First-principles data

Calculations on the (110) surface plane of tantalum nitride Ta2N (I41/amd) (7.7 Å thick) with optB86b-vdW yield a vacuum work function of 3.92 eV.
With rSCAN, we obtain for a neutral Mo vacancy in WMoSi4 (Cmmm) (36-atom cell, from the pure elements) (remark: doubtful: it includes the strain energy of another functional's geometry) an energy of formation of 3.86 eV.